{"formula": "ordered AlSb0.75As0.25", "sg": "P-43m, #215", "case": "Mg in an interstitial position (Mg_i), ordered alloy, elemental reference states for all atomic chemical potentials", "xc": "rev-vdW-DF2 with HSE06 band edges", "remark": "a lower state may be missing; not checked against measurements", "formation energy with the Fermi level at midgap [eV]": 0.74, "thermodynamically stable charge state at E_F = E_VBM + E_g/2 [e]": 2}
{"formula": "TiZrPb2O6", "sg": "R3m, #160", "case": "substitutional Cr impurity at the Pb site (CrPb), Wyckoff 3a site with 9 O neighbours, mean distance 2.77 Å, chemical potentials set to the elemental phases", "xc": "rev-vdW-DF2 with HSE06 band edges", "remark": "a lower state may be missing; not checked against measurements", "formation energy with the Fermi level at midgap [eV]": 0.21, "thermodynamically stable charge state at E_F = E_VBM + E_g/2 [e]": 1}